{"formula": "interfacial H in the Ru(0001)/Ti-TiN(111) coincidence interface (Ti-terminated TiN)", "case": "Γ = 1/1.01 atoms/nm², 16:13 interface supercell, twisted by 13.9°, TiN lattice strained 0.3% and 0.3%", "xc": "r2SCAN", "remark": "not checked against measurements; an idealized interface, with no sites tried inside the TiN; the conductor would break within itself first", "free-surface segregation energy from an interstitial site in bulk Ru (negative if bound) (solute on the Ru fracture surface) [eV]": -0.97}
{"formula": "reaction C2* → 2 C* on Si-terminated PtSi(011) (axes b < a < c)", "xc": "rev-vdW-DF2", "remark": "not checked against measurements", "reaction energy (each species adsorbed separately) [eV]": 1.72}
{"formula": "clean monoclinic HfO₂(1̄11) surface", "case": "reaction Hf(OCH3)4* + 4 H* (on O) → Hf vacancy holding 4 H + Hf(OCH3)4(g) at a top Hf atom (originally bonded to 6 O), cell area 1.31 nm²", "xc": "RPBE//r2SCAN+rVV10", "remark": "not checked against measurements; a state may be metastable", "desorption energy of the etch product [eV]": 0.33}
{"formula": "(111) titanium nitride surface", "sg": "Fm3̄m, #225", "case": "asymmetric 17.1 Å slab cleaved across an interlayer gap of 1.22 Å to expose nitrogen and titanium faces, positions optimized in the 1×1 cell, titanium face, Ti atom nearest the vacuum", "xc": "r2SCAN", "remark": "r2SCAN probably overstates the clean faces' magnetism", "outward displacement from the bulk site [Å]": -0.08, "lateral displacement from the bulk site [Å]": 0.00, "Bader charge [e]": 1.03, "shortest Ti-N distance [Å]": 2.058, "atomic magnetic moment [μB]": 0.41}
{"formula": "indium gallium oxide (amorphous, 1 In per 1 Ga)", "case": "O atom (bonded to 2 In and 1 Ga; to 1 In and 2 Ga without the defect; 3.39 Å from the defect) at interstitial H (charge -1; as a hydroxyl; nearest metals Ga at 2.4 Å, Ga at 2.4 Å, Ga at 2.6 Å, In at 2.9 Å and In at 3.1 Å)", "xc": "LAK on r2SCAN geometries", "remark": "such values missed their lab check; a learned potential made the glass; it may ionize in a larger cell; metals trap two of the electrons, and in HSE06 such forms are almost never as stable as charge +1; includes a lasting rearrangement of the glass", "quadrupole coupling C_Q of ¹⁷O [MHz]": 4.05}
{"formula": "4-atom gold cluster on the (111) surface of copper", "case": "unreacted with the surface", "xc": "PBEsol", "remark": "the same calculation in r2SCAN+rVV10 missed its lab check; a larger cell may hold a lower, longer shape", "energy of the heaped or upright form less the flat-lying form [eV]": 0.72}
{"formula": "cubic diamond (carbon)", "case": "substitutional Cu atom (Cu_{C}), charge -1, spin 1, about C2v symmetry, nucleus: C with 4 C at 1.53 to 1.55 Å, 3.93 Å from the atom with the most spin, mean of 2 alike", "xc": "HSE06", "principal ¹³C hyperfine value (smallest in size) [MHz]": 11.6, "principal ¹³C hyperfine value (middle in size) [MHz]": 11.6, "principal ¹³C hyperfine value (largest in size) [MHz]": 17.2, "core-polarization part of the isotropic ¹³C hyperfine coupling [MHz]": -1.67}
{"formula": "ligand redistribution MoO₂I₂(g) + SiH₂Cl₂(g) → MoH(O)₂I(g) + SiHCl₂I(g)", "xc": "ωB97M-V//ωB97X-D3(BJ)", "remark": "not checked against measurements", "reaction enthalpy at 298 K [kJ/mol]": 48.8, "Gibbs energy of reaction at 100 °C and 1 bar [kJ/mol]": 42.4, "Gibbs energy of reaction at 200 °C and 1 bar [kJ/mol]": 40.4, "Gibbs energy of reaction at 300 °C and 1 bar [kJ/mol]": 38.3, "Gibbs energy of reaction at 400 °C and 1 bar [kJ/mol]": 36.2}
{"formula": "Ni at the Σ5 symmetric tilt grain boundary with [001] tilt axis and (310) GB plane in bcc Mo", "case": "solute at the most compressed Mo site of the GB, 1 atom per 0.78 nm²", "xc": "r2SCAN", "remark": "this method missed its lab check", "segregation energy from a substitutional site in bulk Mo (negative if bound) [eV]": -0.03}
{"formula": "Pd3Pb2As", "sg": "Cmc21", "case": "r2SCAN structure, axes c < b < a", "xc": "r2SCAN+SOC + Boltzmann transport with a constant mean free path", "remark": "the same calculation in r2SCAN missed its lab check", "apparent carrier density from the size of the mean Hall coefficient at 295 K [×10²² cm⁻³]": 1.43, "Hall mobility at 295 K per nm of mean free path [cm²/(V s)]": 1.71}
{"formula": "amorphous SiO₂ surface with 1.4 free OH/nm²", "case": "etch step (*O)3SiF + HCl(g) → (*O)2SiClF + *OH (HCl breaking the Si-O back bond), reacting Si: initial d(Si-F) = 1.58 Å, d(Si-O) = 1.62, 1.64, 1.66 Å, 1.66 Å bond broken, 1.45 nm² supercell", "xc": "RPBE//r2SCAN+rVV10", "remark": "r2SCAN+rVV10 missed its lab check on barriers; one patch of a glass that a learned potential made; one site of one small amorphous model; the surface is metastable, as it has a lower form", "activation barrier (from the adsorbed state) [eV]": 1.29, "transition-state energy (relative to the separated reactants) [eV]": 1.30, "reverse barrier [eV]": 1.68}
{"formula": "amorphous AlOF", "case": "reaction Al* + 3 F* + 2 CH3OH(g) → Al vacancy + AlF(OCH3)2(g) + 2 HF(g) at a top Al atom (originally bonded to 4 F and 2 O), in a rebuilt form of the surface, 1.39 nm² cell", "xc": "HSE06-D3(BJ)//r2SCAN+rVV10", "remark": "r2SCAN+rVV10 missed its lab check on which materials etch; one site of one small amorphous model", "overall reaction energy per atom removed [eV]": 6.22}
{"formula": "gallium zinc oxide (amorphous, 1 Ga per 5 Zn)", "case": "Ga atom (bonded to 4 O; 3.00 Å from the defect) at interstitial H (charge +1; as a hydroxyl; nearest metals Zn at 2.4 Å, Zn at 2.6 Å, Zn at 2.6 Å, Zn at 3.0 Å and Ga at 3.0 Å)", "xc": "HSE06 on r2SCAN geometries", "remark": "such values missed their lab check; a learned potential made the glass", "quadrupole coupling C_Q of ⁷¹Ga [MHz]": -23.4}
{"formula": "an N dangling bond (backed by two Si and one Al) near the interface of Si3N4 on the polar faces of Al0.25Ga0.75N", "case": "1.2 Å into the amorphous Si3N4 from interface 1, the metal face, (0001), of Al0.25Ga0.75N against Si3N4, total charge +1, reaction: N-H + H on an anion → bare N + H2", "xc": "r2SCAN", "remark": "one path at one site in one model; an end point may not be fully relaxed; more than one step, with one saddle converged; a lower spin state wasn't relaxed; no saddle lies above both ends; not checked against measurements", "forward barrier [eV]": 4.17}
{"formula": "N_O in a-InGaZnO₄", "case": "averaged over sites", "xc": "HSE06 (relaxed in HSE06)", "remark": "a learned potential made the glass; not checked against measurements, and a related check on crystals missed", "reaction energy of filling the O vacancy (negative if favourable) (from ½N2, charge 0 when empty and -1 when filled, Fermi level at the conduction band minimum) [eV]": 0.24, "reaction energy of filling the O vacancy (negative if favourable) (from ½N2, charge +2 when empty and -1 when filled, Fermi level at the conduction band minimum) [eV]": 0.08}
{"formula": "hydroxylated α-Al₂O₃(0001) termination with 15.3 μ-OH/nm²", "case": "O atom (in a molecule with no bond to the surface; bonded to C; accepting 3 H bonds from O) of intact adsorbed hexafluoroacetylacetone (enol), coverage 0.73 × 10¹⁴ cm⁻²", "xc": "r2SCAN on r2SCAN+rVV10 geometries", "remark": "at best metastable, as a reacted form is lower", "Bader charge of O (ground state) [e]": -1.16}
{"formula": "isolated system of one neutral technetium atom and one neutral ruthenium atom", "case": "spin treatment: unrestricted, state: lowest found", "xc": "scalar-relativistic PBE0", "remark": "unlike r2SCAN's", "net number of unpaired spins (0.45 Å apart)": 3}
{"formula": "Cl on S's site in free-standing monolayer PdS2 (pentagonal)", "xc": "HSE06", "remark": "such values missed their lab check", "transition level above valence band (+1/0) [eV]": -0.12, "transition level below conduction band (+1/0) [eV]": 2.30, "transition level relative to the vacuum level (+1/0) [eV]": -6.32, "transition level above valence band (0/-1) [eV]": 1.77, "transition level below conduction band (0/-1) [eV]": 0.42, "transition level relative to the vacuum level (0/-1) [eV]": -4.44}
{"formula": "P6_3mc ZnO with a substitutional Zr_Zn concentration of 8.8×10²⁰ cm⁻³ (2.08% of Zn sites)", "case": "neutral dopants on a regular lattice, r2SCAN cell of the dopant-free crystal, SOC off", "xc": "LAK on r2SCAN geometries", "remark": "not checked against measurements", "dopant scattering potential for electrons (rms matrix element times cell volume, between states 0.60 Å⁻¹ apart and 1.05 eV from the band edge) [eV Å³]": 19}
{"formula": "reaction Al(EtCp)(CH3)* → Al(EtCp)* + CH3* on Al-terminated RuAl(100)", "xc": "r2SCAN+rVV10//rev-vdW-DF2", "remark": "this method puts whole depositions too far uphill", "reaction energy (each species adsorbed separately) [eV]": 0.52}
{"formula": "diamond cubic silicon", "sg": "Fd3̄m, #227", "case": "vacancy-Zn pair (V_{Si}–Zn_{Si}), total magnetization (μB): 1 for q = -1, 2 for q = -2, metastable minimum for q = -2", "xc": "HSE06 + one-dimensional multiphonon theory", "remark": "it has rearranged away from the named sites; the spin is unsure; other routes probably dominate; such values missed their lab check badly, and real capture can be far faster", "direct multiphonon capture cross-section at 300 K (electron capture at charge -1) [cm²]": 3.9e-18, "direct multiphonon capture cross-section at 150 K (electron capture at charge -1) [cm²]": 4.5e-19, "direct multiphonon capture cross-section at 450 K (electron capture at charge -1) [cm²]": 1.2e-17, "direct multiphonon capture coefficient at 300 K (electron capture at charge -1) [cm³/s]": 8.1e-11, "activation energy of the capture cross-section near 300 K (electron capture at charge -1) [eV]": 0.08}
{"formula": "F atom loss from gas-phase CFI⁻ to give CI⁻", "xc": "ωB97M-V//ωB97X-D3(BJ)", "remark": "not checked against measurements", "dissociation energy at 0 K [eV]": 4.86}
{"formula": "amorphous multicomponent oxide with In, Ga and Zn cations in a mole ratio of 1:3:2", "case": "O atom (bonded to 3 Ga at 1.86 to 2.05 Å), pristine structure from quench run 5", "xc": "LAK on r2SCAN geometries", "remark": "such values missed their lab check; a learned potential made the glass; the sign means little, as η is near 1", "quadrupole coupling C_Q of ¹⁷O [MHz]": 4.28}
{"formula": "amorphous multicomponent oxide with In, Ga and Zn cations in a mole ratio of 2:1:3", "case": "O atom (bonded to 2 In and 1 Zn at 1.92 to 2.08 Å), pristine structure from quench run 2", "xc": "LAK on r2SCAN geometries", "remark": "such values missed their lab check; a learned potential made the glass", "quadrupole coupling C_Q of ¹⁷O [MHz]": 4.66}